Simulation summary

Q: What does HSE06 give for the (11-20) surface of Sr2P (R-3m) (11.1 Å film)?
A: The theoretical Eg is 0.00 eV.

Task: estimate the BLYP result for a (0001)-oriented film of Ge₃N₄ (about 8 Å thick, with Sb for the outermost N).
Answer: theoretical Eg 0.70 eV

Q: What does r2SCAN+D3(BJ)-ATM give for orthorhombic PdSc(110) (#63) (9.4 Å film)?
A: The theoretical Eg is 0.00 eV.
In experiments on bulk PdSc (CsCl type, Pm-3m), the band gap is 0 eV (a metal, no gap).

Task: estimate the HSE06 result for monoclinic IrRhW (#11).
Answer: theoretical Eg 0.00 eV

Task: estimate the PBEsol result for hexagonal AsMnRh(112̄0) (#186) (6.0 Å film).
Answer: theoretical Eg 0.00 eV

Task: estimate the HSE06 result for hexagonal CoIr(112̄0) (#187) (7.9 Å film).
Answer: theoretical Eg 0.00 eV

Task: estimate the SG4 result for the (0001) surface of Au2Sn3 (P63/mmc) (19.7 Å film).
Answer: theoretical Eg 0.00 eV

Task: estimate the HSE06 result for monoclinic BBr₃Cl₂Sc₄(010) (#12) (7.2 Å film) (remark: doubtful).
Answer: theoretical Eg 0.35 eV

Q: What does HSE06 give for rhombohedral Ni₆W₇(101̄1) (#166) (12.2 Å film)?
A: The theoretical Eg is 0.00 eV.

Q: What does HSE06 give for the (11-20) surface of In3GaPSb3 (R3m) (8.8 Å film)?
A: The theoretical Eg is 1.43 eV.

Task: estimate the PBEsol result for CuSb (P21/m).
Answer: theoretical Eg 0.00 eV

Task: estimate the r2SCAN+D3(BJ)-ATM result for tetragonal Ag₄HfZn₅(110) (#123) (8.7 Å film).
Answer: theoretical Eg 0.00 eV

Q: What does HISS give for monoclinic Fe₅O₈(110) (#12) (4.8 Å film)?
A: The theoretical Eg is 1.70 eV.

Task: estimate the DD-r2SCANH result for trigonal Mg₄NbO₉Ta (#158).
Answer: theoretical Eg 6.74 eV

Q: What does PBEsol give for orthorhombic CaH₄Pt(100) (#71) (9.6 Å film)?
A: The theoretical Eg is 1.29 eV.

Task: estimate the r²SCAN result for a (010)-oriented film of MoNbW₂ (about 9 Å thick (on the ordered crystal's own axes), with Co for the outermost Mo).
Answer: theoretical Eg 0.00 eV